La3Au3Ga (C2/m) / r2SCAN / average La Bader charge 1.49 e / average Au Bader charge -1.42 e / average Ga Bader charge -0.22 e
La2NiPtN (P4/mmm) / r2SCAN / interband contribution to ε2 at 3 eV 9.4 / interband contribution to ε2 at 5 eV 8.2
cobalt(II) tetrachloroaluminate (CoAl2Cl8) (C2/c) / r2SCAN+U+rVV10 / largest magnetic moment from the spin density integrated over an atomic sphere 2.68 Bohr magnetons
Na2Pd3O4 (Immm) / r2SCAN shifted to the HSE06 gap / index of refraction for a-polarized light (589 nm) 2.83 / refractive index nb at 589 nm 3.12 / index of refraction for c-polarized light (589 nm) 2.41
Pd13In2 (P-1) / r2SCAN / average volume per atom 15 Å³/atom
YFeW2O8 (P-1) / r2SCAN+U / total magnetic moment per atom 0.0 μB per atom
CaNi2In (Pmma) / r2SCAN / magnitude of the In quadrupole coupling constant 139 MHz / highest In NQR frequency 21.6 MHz
TlGdAgTe3 (Cmcm) / r2SCAN+rVV10 / magnitude of the Gd quadrupole coupling constant 172 MHz / highest Gd NQR frequency 90.6 MHz